Computed values

Bi₂CaO₄ (space group C2/m), interstitial oxygen (Oᵢ)
functional: r2SCAN with HSE06 band edges
ZPL energy for electron capture by the 0 charge state: 1.48 eV
d_FC (electron capture, initial charge state 0): 0.65 eV
mean phonon energy ħω for electron capture at q = 0: 56 meV
lower bound to the Huang-Rhys S factor for electron capture at a centre in charge state 0: 11.6
classical barrier for nonradiative electron capture in the 0 charge state: 0.26 eV
emission peak energy for radiative electron capture in charge state 0: 0.83 eV

Au₂Ag₃Pd₃ (space group Immm), 197Au nuclear gamma resonance (NGR) spectrum
functional: r²SCAN
electric quadrupole splitting at the gold nucleus: 0.17 mm/s
electric field gradient V_zz at Au: 1.59 ×10²¹ V/m²
asymmetry parameter η of the Au EFG tensor: 0.21

Al₄Co₄Y₃ (space group I4̄3m)
functional: r2SCAN+SOC
m_orb(Co) for M ∥ [101]: 0.048 μB
m_orb(Co) for M ∥ [1 0 1̄]: 0.048 μB

FeScGe (space group P4/nmm)
functional: r2SCAN+SOC
iron orbital moment m_orb for S ∥ c: 0.057 μB
μ_orb of Fe (spins ∥ a): 0.059 μB

gallium niobate (space group C2/m), niobium vacancy (V_Nb), under the most favorable growth conditions for the defect
functional: r2SCAN with HSE06 band edges
remark: further charges may be stable
formation energy (charge +3, Fermi level at VBM): 3.20 eV
formation energy (charge +2, Fermi level at VBM): 4.77 eV
formation energy (charge +1, Fermi level at VBM): 5.68 eV
formation energy (charge 0, Fermi level at VBM): 6.74 eV
formation energy (charge -1, Fermi level at VBM): 8.76 eV
formation energy (charge -2, Fermi level at VBM): 11.72 eV

Zn₈Au₂Cu₃ (space group Cmmm), 197Au nuclear gamma resonance (NGR) spectrum
functional: r²SCAN
electric quadrupole splitting at the gold nucleus: -1.61 mm/s
electric field gradient V_zz at Au: -14.9 ×10²¹ V/m²
asymmetry parameter η of the Au EFG tensor: 0.33

LuCuS2 (space group P3m1), holes
functional: HSE06+SOC
thermoelectric power at 900 K and a carrier density of 1e+18 cm⁻³: 720 μV/K
thermoelectric power at 900 K and a carrier density of 1e+19 cm⁻³: 522 μV/K
thermoelectric power at 900 K and a carrier density of 1e+20 cm⁻³: 326 μV/K
thermoelectric power at 900 K and a carrier density of 1e+21 cm⁻³: 145 μV/K

Cd5TeS4 (space group I-4m2)
functional: HSE06+SOC
Seebeck coefficient S_a of the undoped material at 600 K: -461 μV/K
thermopower S (undoped, c direction, 600 K): -1091 μV/K

CdAsP (space group I2₁2₁2₁), carbon substitutional on phosphorus (C_P)
functional: HSE06
(+/-) level relative to the valence band maximum: 0.45 eV
(+/-) level's depth below the conduction band minimum: 0.70 eV

PdCoTi (space group C2/m)
functional: r2SCAN+SOC
orbital magnetic moment of titanium with spins along [0.21 0 1]: -0.007 μB
orbital magnetic moment of cobalt with spins along [0.21 0 1]: 0.056 μB
orbital magnetic moment of palladium with spins along [0.21 0 1]: 0.003 μB

GaIrNiTa (space group I4̄m2)
functional: r²SCAN
electric field gradient V_zz at Ir: -4.63 ×10²¹ V/m²
asymmetry parameter η of the Ir EFG tensor: 0.00
Ir quadrupolar coupling constant C_Q (absolute value): 91.3 MHz
Ir NQR frequency ν_NQR (highest line): 45.7 MHz

Au₂Pd₅Zr (space group Pbam), 197Au nuclear gamma resonance (NGR) spectrum
functional: r²SCAN
electric quadrupole splitting at the gold nucleus: -1.03 mm/s
electric field gradient V_zz at Au: -9.63 ×10²¹ V/m²
asymmetry parameter η of the Au EFG tensor: 0.17

AlB2-type manganese diboride
functional: r2SCAN+SOC
magnetocrystalline anisotropy constant: -0.85 MJ/m³
anisotropy energy E_ani: -0.12 meV per magnetic atom

Sr₃GeO₅ (space group P4/ncc), antimony substitutional on germanium (Sb_Ge), under the most favorable growth conditions for the defect
functional: r2SCAN with HSE06 band edges
formation energy (charge +1, Fermi level at VBM): -0.66 eV
formation energy (charge 0, Fermi level at VBM): 2.00 eV
formation energy (charge -1, Fermi level at VBM): 4.41 eV

CoPt (space group P4/nmm)
functional: r2SCAN+SOC
magnetocrystalline anisotropy constant: -7.98 MJ/m³
anisotropy energy E_ani: -1.3 meV per magnetic atom
experiment: CoPt (L1_0, P4/mmm): magnetic anisotropy constant 4.9 MJ/m³ (K1)

PtU₂Si₂ (space group C2/m)
functional: r²SCAN
electric field gradient V_zz at Pt: 13.3 ×10²¹ V/m²
asymmetry parameter η of the Pt EFG tensor: 0.10

GeNb₂O₆ (space group Cc), chlorine substitutional on oxygen (Cl_O), crystallographic site 4a located at 0.06, 0.08, 0.29
functional: r2SCAN with HSE06 band edges
remark: further charges may be stable
(+/0) level's depth below the conduction band minimum: 0.37 eV

Ni₂MnY (space group R3̄m)
functional: r2SCAN+SOC
magnetocrystalline anisotropy constant: 0.54 MJ/m³
anisotropy energy E_ani: 0.23 meV per magnetic atom

P3121 GeO2(10-11) on I41/a HfGeO4(001)
functional: r2SCAN+rVV10
work of separation W_sep: 1.34 J/m2
interfacial dipole: 0.59 eV

GaAg₂Ba₂ (space group C2/m)
functional: r²SCAN
hull distance: 66 meV atom⁻¹
atomization energy per atom: 2.83 eV/atom
DOS(E_F): 0.59 per eV per atom
bare electronic specific heat coefficient γ: 7.00 mJ/(mol K²)

Rh₆RuFe (space group P4/mmm)
functional: r2SCAN+SOC
magnetocrystalline anisotropy constant: 0.37 MJ/m³
anisotropy energy E_ani: 0.25 meV per magnetic atom

AuCaP (space group P6₃/mmc), valence-band holes
functional: HSE06+SOC
thermoelectric power at 600 K and a carrier density of 1e+18 cm⁻³: -74 μV/K
thermoelectric power at 600 K and a carrier density of 1e+19 cm⁻³: -49 μV/K
thermoelectric power at 600 K and a carrier density of 1e+20 cm⁻³: 86 μV/K

ZnPtBa₂ (space group Amm2)
functional: r²SCAN
electric field gradient V_zz at Pt: 17.4 ×10²¹ V/m²
asymmetry parameter η of the Pt EFG tensor: 0.85

junction between In₀.₁₂₅Al₀.₄₃₇₅Ga₀.₄₃₇₅N and InₓAl₁₋ₓN (x = 0.25) grown on GaN(101̄0)
functional: HSE06+SOC
remark: this method failed a lab check: barrier for holes
valence band offset (first layer relative to the second layer): 0.108 eV